First-principles data

Lu3Ni5O12 [Ia-3d] was studied in HSE06, where its calculated E$_{g}$ (direct) equals 1.86 eV.
Within HSE06, SrMgH$_{4}$ [#36] is found to have a calculated E$_{g}$ (direct) of 4.25 eV and a calculated E$_{gap}$ with SO coupling of 3.70 eV.
CeAg2S3 [Cmmm] was studied in HSE06, where its calculated E$_{g}$ (direct) equals 0.69 eV, its calculated E$_{gap}$ with SO coupling equals 0.59 eV and its calculated min. direct gap (incl. SOC) equals 0.59 eV.
Within HSE06, Fe$_{2}$O(CO$_{3}$)$_{2}$ [#15] is found to have a calculated E$_{g}$ (direct) of 4.11 eV.
Within HSE06, Pb2FePaO8 [Cmmm] is found to have a calculated E$_{g}$ (direct) of 2.47 eV.
Within HSE06, ordered K$_{0.5}$Li$_{0.5}$I$_{0.5}$Br$_{0.5}$ [#156] is found to have a calculated E$_{g}$ (direct) of 5.40 eV, a calculated E$_{gap}$ with SO coupling of 5.10 eV and a calculated min. direct gap (incl. SOC) of 5.10 eV.
Within HSE06, NiGaAtO6 [P-31c] is found to have a calculated E$_{g}$ (direct) of 2.12 eV and a calculated E$_{gap}$ with SO coupling of 1.84 eV.
AcBS$_{3}$ [#33] was studied in HSE06, where its calculated E$_{g}$ (direct) equals 3.78 eV, its calculated E$_{gap}$ with SO coupling equals 3.72 eV and its calculated min. direct gap (incl. SOC) equals 3.76 eV.